Task: estimate the DFT (LDA) result for a sheet of SnSb2Se2Te2 (+1.6% uniaxial strain along a shortest lattice vector) (remark: doubtful).
Answer: valence band maximum below the vacuum level 4.82 eV